Calculated properties

formula; system; method; remark; result
(Ge)(O)(Si)Si• center plus S near the interface between HfO2/SiO2 and Si0.75Ge0.25(001) epitaxially strained to Si; 0.6 Å into the Si0.75Ge0.25 from interface 1, the upper (001) face of Si0.75Ge0.25 against SiO2; r2SCAN; "one site in one model; a lower structure may be missing; the passivant also bonds to other atoms; the defect moves or rebonds away from this site; the same calculation in HSE06 missed its lab check"; +1/-1 CTL relative to the Si0.75Ge0.25 VBM 0.04 eV
SiO2 on Si0.75Ge0.25(001) strained to Si; Si dangling bond (backed by two Si and one Ge, a centre of the Pb family) near the interface, 0.9 Å into the Si0.75Ge0.25 from interface 1; TASK; "one site in one model; one charge is only metastable; the same calculation in HSE06 failed its lab check on Si and SiC"; +1/0 CTL relative to the Si0.75Ge0.25 VBM -0.48 eV